Calculated properties

Compound & Symmetry & Functional & Result \\
\hline
tetragonal Mn$_6$Zn$_2$CN & P4/mmm, no. 123 & DFT-r2SCAN & density 6.42 g/cm³; energy above competing phases -7 meV/atom; cohesive energy 3.72 eV/atom; states at Fermi level 0.36 per eV per atom \\
triclinic ordered ZrGe$_{0.125}$Si$_{0.875}$ & P$\bar{1}$, no. 2 & DFT-r2SCAN & density 5.82 g/cm³; energy above competing phases 3 meV/atom; cohesive energy 6.09 eV/atom; states at Fermi level 0.22 per eV per atom \\
triclinic Li$_4$Ni$_3$Ti$_3$Sb$_2$O$_{16}$ & P1, no. 1 & r2SCAN+U & density 4.64 g/cm³; energy above competing phases 8 meV/atom \\
La9Ni5O19 & Imma & DFT-r2SCAN & density 7.06 g/cm³; energy above competing phases 1 meV/atom; cohesive energy 6.31 eV/atom; states at Fermi level 0.10 per eV per atom \\
Pr5Ge2Te2 & Cmce & r2SCAN+rVV10 & density 6.96 g/cm³; energy above competing phases 38 meV/atom; states at Fermi level 0.71 per eV per atom \\
Y2Si3O3N4 & P-421m & DFT-r2SCAN & density 4.30 g/cm³; energy above competing phases 26 meV/atom; cohesive energy 6.50 eV/atom \\
orthorhombic Sr$_2$PaO$_4$ & Pbam, no. 55 & DFT-r2SCAN & density 6.74 g/cm³; energy above competing phases -9 meV/atom; cohesive energy 6.44 eV/atom \\
orthorhombic In$_2$Ga$_3$As$_3$S$_3$ & Pmm2, no. 25 & r2SCAN+rVV10 & density 4.69 g/cm³; energy above competing phases 35 meV/atom; cohesive energy 3.54 eV/atom \\